DFT results

Fe3Ru in P6_3/mmc, No. 194
functional: SevenNet-0 (machine-learned potential)
energy of formation: -0.06 eV/atom

Ti6NiPt in Pm-3, No. 200, superlattice with a 1 + 1 repeat
functional: GGA-PBEsol
volume: 14.9 Å³/atom

TiV2MoN2 in Imm2, No. 44
functional: SG4
density of states within about 0.4 eV of the Fermi level: 0.668 states/eV per atom

Rh6FeIr in P-6m2, No. 187, superlattice with a 1 + 1 repeat
functional: r²SCAN
calculated band gap: 0.00 eV